La$_{6}$Rh$_{2}$IrN (space group R3) was studied in r²SCAN, where its NN La–N separation equals 2.58 Å, its NN La–Rh separation equals 2.86 Å and its NN La–Ir separation equals 2.88 Å.
YMg$_{14}$Ga (space group Amm2) was studied in r²SCAN, where its NN Mg–Ga separation equals 3.00 Å, its minimum Mg–Mg interatomic distance equals 3.04 Å and its NN Y–Ga separation equals 3.13 Å.
K3FeAs2O6 (space group P-3m1) was studied in r2SCAN+U, where its NN As–O separation equals 1.76 Å, its NN Fe–O separation equals 2.05 Å and its NN K–O separation equals 2.77 Å.
Within r2SCAN+rVV10, Ti$_{2}$IrS$_{6}$ (space group C2/m) is found to have a NN Ti–S separation of 2.34 Å and a NN Ir–S separation of 2.39 Å.
Within r²SCAN, Sc$_{2}$CoPtGa$_{4}$ (space group Amm2) is found to have a NN Co–Ga separation of 2.43 Å, a minimum Ga–Ga interatomic distance of 2.50 Å, a NN Pt–Ga separation of 2.55 Å, a NN Sc–Co separation of 2.66 Å and a NN Sc–Pt separation of 2.75 Å.
Tl$_{5}$Sb$_{2}$Br$_{12}$ (space group C2/m) was studied in r2SCAN+rVV10, where its NN Sb–Br separation equals 2.77 Å and its NN Tl–Br separation equals 2.92 Å.
Within r²SCAN, Cu4TeSeS2 (space group I-4) is found to have a NN Cu–S separation of 2.23 Å, a NN Cu–Se separation of 2.37 Å and a NN Cu–Te separation of 2.54 Å.
Within r²SCAN, KNa$_{2}$RhH$_{6}$ (space group P$\bar{3}$m1) is found to have a NN Rh–H separation of 1.66 Å, a NN Na–H separation of 2.27 Å and a NN K–H separation of 2.67 Å.
Tl$_{3}$AgMn$_{2}$Br$_{9}$ (space group P$\bar{3}$m1) was studied in r2SCAN+U+rVV10, where its NN Mn–Br separation equals 2.58 Å, its NN Ag–Br separation equals 2.70 Å and its NN Tl–Br separation equals 3.60 Å.
LaNiCu (space group C2/m) was studied in r²SCAN, where its NN Ni–Cu separation equals 2.47 Å and its NN La–Ni separation equals 2.87 Å.
Within r²SCAN, magnesium hydride (space group Pbca) is found to have a NN Mg–H separation of 1.90 Å.
Within r2SCAN+rVV10, Sr$_{2}$Rh$_{3}$PtBi$_{4}$ (space group P$\bar{4}$m2) is found to have a NN Rh–Bi separation of 2.65 Å, a NN Pt–Bi separation of 2.74 Å and a NN Sr–Rh separation of 3.50 Å.